Within ωB97M-V/C-PCM//B3LYP-D4, the H2O2/HF(aq) oxidation of Si(OH)3-H (Si-H bond) (3 more H2O in the explicit shell, preassociated etchant at 1 mol/L, alternative to the lowest route, oxidation via several elementary steps) (remark: this method missed its lab check; a structure keeps a stray imaginary mode; probably too high, as this functional overestimates saddles with a long O-O bond) is found to have a largest free energy barrier at 25 °C measured from the reactants or any preceding minimum of 118.3 kJ/mol.